Computed values

hydroxyl-covered monoclinic HfO2(-111) with OH densities of 2.3 nm⁻² (terminal) and 2.3 nm⁻² (bridging), Cl atom (bonded to Hf of the surface) of intact adsorbed SiMe2Cl2, adsorbed at a surface density of 0.76 × 10¹⁴ per cm²
functional: r2SCAN+rVV10
remark: partly dissociated, with a bond stretched by over 18%; at best metastable, as a reacted form is lower
bond length between adsorbate Cl and surface Hf: 2.61 Å
z coordinate relative to the highest non-hydrogen atom of the slab without adsorbate: 0.8 Å

TiSi2 (titanium disilicide) [Cmcm, No. 63], vacancy-assisted cobalt migration, substituting for Si, with an Si vacancy partner, cell setting a < c < b
functional: RPBE on r2SCAN geometries
remark: the same calculation in r2SCAN missed its lab check
extrinsic diffusion activation energy (fixed vacancy concentration): 1.31 eV

gas-phase dissociative ionization e⁻ + SbH(iPr)2 → SbH(iPr)⁺ (rearranged) + iPr + 2 e⁻
functional: B2GP-PLYP-D3(BJ)//ωB97X-D3(BJ)
remark: not checked against measurements
thermochemical threshold at 0 K: 9.76 eV

amorphous oxide with a metal composition of In:Ga:Zn = 3:2:1, Ga atom (bonded to 4 O; 3.05 Å from the defect) at interstitial H (charge -1; as H on metal; nearest metals In at 1.8 Å, Ga at 2.0 Å, Zn at 2.0 Å, Ga at 2.8 Å and Ga at 3.1 Å)
functional: r²SCAN
remark: not checked against measurements; a learned potential made the glass; usually not the lowest form at this charge; without the cell's charged background, about 0.2 eV higher per unit of positive charge; with the core hole its sign may differ
Ga 1s binding energy shift in the initial-state approximation, relative to the Ga mean in the pristine film: 0.45 eV
initial-state ΔBE(Ga 1s) vs. the same atom without the defect: -0.03 eV

gaseous GeMe2F2, name: difluorodimethylgermane
functional: G0W0@ωB97X-D3(BJ)//ωB97X-D3(BJ)
remark: not checked against measurements
electron binding energy of occupied level 12, numbered downward from the highest with degenerate levels taken together: 23.2 eV
electron binding energy of occupied level 13, numbered downward from the highest with degenerate levels taken together: 23.8 eV
electron binding energy of occupied level 14, numbered downward from the highest with degenerate levels taken together: 35.9 eV

polar orthorhombic (Pca21) HfO2 with Ca on 6.25% of the cation sites and compensating vacancies on 3.12% of the O sites, (001) film with εxx = εyy = 0% in the film plane, one Hf30Ca2O62 SQS supercell, all polar units switched together via the tetragonal phase
functional: r²SCAN
remark: not checked against measurements; the tetragonal structure is distorted
polarisation switching barrier: 59.1 meV per formula unit
total energy change on polarization reversal with the dopant configuration frozen: 40.7 meV per formula unit
ferroelectric polarization Ps along c, half of the total reversal 2P_s: 43.2 μC cm⁻²

reactant complex of the gas-phase reaction MoO2(acac)2 + C6H5OH → MoO(OC6H5)(acac)2(OH), singlet; second reactant: a molecular model of a phenolic hydroxyl; surface modeled: an oxidised carbon mask, or a resist; acac: acetylacetonate
functional: ωB97X-D3(BJ)
ΔS with respect to the free reactants at 298 K and 1 bar: -184.2 J/(mol K)
sum of Hirshfeld charges on the atoms of the first reactant: 0.03 e

HfZrO4 [Pc], Al on Hf's site next to Al on Hf's site, polar orthorhombic phase, Hf and Zr in alternate (001) planes, charge -1, spin 1/2, about C1 symmetry, nucleus: Zr with 7 O at 2.03 to 2.33 Å, 2.22 Å from the atom with the most spin
functional: HSE
remark: this charge is never the stable one; the isotropic part is numerically unsure by about 3 MHz; the isotropic part lacks core polarization
isotropic component of the ⁹¹Zr hyperfine tensor: 5.85 MHz

pristine palladium (111) substrate, S atom (bonded to H and C, and to 2 Pd of the surface) of intact adsorbed EtSH, adsorbed at a surface density of 0.95 × 10¹⁴ per cm²
functional: r2SCAN on r2SCAN+rVV10 geometries
ground-state QTAIM charge of S: 0.06 e
Bader charge of S with the core hole (hole charge included): -0.12 e
screening electrons gained by the adsorbate with the core hole (Bader count, which overstates charge transfer): 0.77

Cl-adsorbed Co(0001) (θ = 19.0 Cl/nm², initially adsorbate-free surface), periodic surface cell, 0.63 nm² in area
functional: r2SCAN+rVV10
remark: a lower structure may exist; a rebuilt layer, which a real surface needn't reach; from a provisional projection
initial mean ICOHP of intact Co–Co backbonds, surface Co later bonded to 2 added Cl: -1.25 eV
mean ICOHP per intact Co–Co back bond in the modified surface, surface Co carrying 2 added Cl: -1.15 eV

the reaction Si2H6* → 2 SiH3* on Si-terminated IrSi(011) (axes b < a < c) precovered with 4.4 PF3 per nm², 1.57 nm² cell
functional: RPBE//rev-vdW-DF2
remark: not checked against measurements; an adsorbed state may be short-lived
ΔEr (each adsorbed species calculated separately): 0.42 eV

incoming Si atom adsorbed on Mo(110) with 11.4 Si per nm² already on the surface, slab area 1.75 × 10⁻¹⁴ cm² per cell
functional: rev-vdW-DF2
remark: this method missed its lab check on clean surfaces; the clean surface's cell may differ in width
ΔΔE_ads vs. clean surface (positive = weaker binding): 0.34 eV

Pca2₁ HfO2 with 12.5% Ce on the cation sites, epitaxially strained to the (001) plane of the polar phase at +2% biaxial strain, in its own lowest-energy orientation, single Hf28Ce4O64 SQS
functional: DFT-LDA
remark: not checked against measurements
smallest of the three pseudocubic lattice parameters: 4.966 Å
length of the middle pseudocubic axis: 5.133 Å
largest of the three pseudocubic cell lengths: 5.322 Å

amorphous Zr2Al2O7 network, reaction Zr-O + H2 → Zr-H + H-O of one molecule with one Zr-O bond, one representative scissile bond (2.21 Å), attacked Zr centre bound to 7 O, leaving-group O bound to 2 Al and 1 Zr at 97° and 139° to the scissile bond
functional: PBE0-D3(BJ) on r2SCAN+rVV10 geometries
remark: barely checked against measurements; a learned potential made the glass; probably about 0.2 eV too low, to judge by coupled cluster on molecules; the search is unsure in glasses with a metal; includes the molecule's move from another atom, where it may react more easily; the attacked bond doesn't fully break; a higher saddle may lie on the way
reaction barrier measured from the molecule's most stable state beside the bond: 1.28 eV

dissociation of adsorbed N₂H₄ into 2 adsorbed NH₂ on Ru(101̄5) at a Cp precoverage of 1.8 nm⁻², 1.69 nm² of surface per periodic cell
functional: harmonic transition-state theory on RPBE//rev-vdW-DF2
remark: any barrier to entering the layer is left out
log10(sr) at 300 °C, with sr the reactive sticking coefficient without blocking by the layer: -0.2

α-cristobalite SiO2(101) with 4.9 single silanols per nm², band of the In-O stretch of O bonded to Hf and In (one mode per cell) at the reacting site after the step Hf-O-H* + InMe3 → Hf-O-InMe2* + CH4 (earlier: HfCl4 binds at O-H and loses Cl as HCl, then H2O replaces the grafted group's Cl with OH, releasing HCl (three times)), 1.6 nm² cell
functional: r2SCAN+rVV10
remark: the product may have lower forms
d_avg of the bonds involved in the stretching mode: 2.150 Å
interatomic force constant along the bond axis, from the Cartesian Hessian: 6.5 eV/Å²